r²SCAN+rVV10 predicts that FrHgPo (space group Immm) has a mean Bader basin volume (Fr) of 44.0 Å³, a mean Bader basin volume (Hg) of 33.9 Å³ and a mean Bader basin volume (Po) of 53.1 Å³.